Simulation summary

[MACE-MPA-0 (machine-learned potential)] CdMn4Se4Te in Cm, no. 8 (remark: not the ground state): lowest optical phonon at the zone centre (negative if imaginary) = 39.95 cm⁻¹
[MS-PBEl] Fe4HfSi3 in P4/mmm, -3% biaxial strain in the (001) plane: energy relative to the unstrained cell = 33.05 meV/atom, mean in-plane stress, positive in tension = -15.59 GPa
[PBEsol] LaPt4Zn in P-6m2, no. 187: elastic constant C33 = 332.4 GPa, elastic constant C44 = 38.65 GPa, Drude plasma energy (mean over directions) = 3.931 eV, Drude plasma energy (in the basal plane) = 3.527 eV, Drude plasma energy (along c) = 4.634 eV, resistivity times mean free path, ρλ (mean over directions) = 13.21 10⁻¹⁶ Ω m²
[r2SCAN] KBrF2 in P63/mmc, no. 194: density = 2.731 g/cm³, mean distance to the nearest neighbour = 2.155 Å, lattice constant a = 4.321 Å, lattice constant c = 11.81 Å, mean distance from the K site to its 6 nearest neighbours = 2.677 Å
[r2SCAN+rVV10] BaSiN2 in I-42d: energy of formation = -1.34 eV per atom
[r2SCAN] AgCd2AlTe4 in I-42m, -1.5% biaxial strain in the (001) plane (remark: without LO-TO splitting): top optical phonon = 299 cm⁻¹
[optB88-vdW] TaV2SiC4 in P3m1, no. 156: volume = 11.9 Å³ per atom
[r2SCAN] TaNbSi3As in Cm, no. 8: energy of formation = -0.12 eV per atom